{"formula": "tetragonal PdPtFe2Si2", "sg": "P4mm, No. 99", "case": "zinc on the iron site, 1 in every 8 substituted", "xc": "PBEsol+DMFT", "largest lasting moment of a d shell in the paramagnet [μB]": 1.975, "largest instantaneous moment of a d shell [μB]": 2.384}
{"formula": "tetragonal Al2AgZr2", "sg": "P4/mbm, No. 127", "xc": "r2SCAN", "formation energy [eV/atom]": -0.41}
{"formula": "YSI", "sg": "Pmmn", "case": "sheet, 1 layer", "xc": "SevenNet-0+D3(BJ) (machine-learned potential)", "cleavage energy [J/m2]": 0.22}
{"formula": "trigonal CrLiRbO4", "sg": "P31c, No. 159", "case": "fluorine on the oxygen site (5-fold site), doped with 4.17% fluorine", "xc": "DD-RSH-CAM", "theoretical gap between filled and empty levels [eV]": 6.441, "net spin moment of the cell [μB]": 1, "largest spin moment on one atom [μB]": 1.131}
{"formula": "tetragonal AuGeP2(110)", "sg": "I-42d, No. 122", "case": "9.8 Å slab", "xc": "HSE06", "density of states within about 0.2 eV of the Fermi level [states/eV per atom]": 0.224}
{"formula": "trigonal InZnLa", "sg": "P31m, No. 157", "case": "cadmium on the zinc site (next to 3 In and 6 La), 1 in every 9 substituted", "xc": "HSE06", "density of states within about 0.4 eV of the Fermi level [states/eV per atom]": 0.529}
{"formula": "γ-H4NBr", "sg": "P4/nmm", "xc": "vdW-DF2", "theoretical band gap [eV]": 3.82}
{"formula": "monoclinic Al4Mo", "sg": "Cm, No. 8", "xc": "WC", "density of states within about 0.4 eV of the Fermi level [states/eV per atom]": 0.368}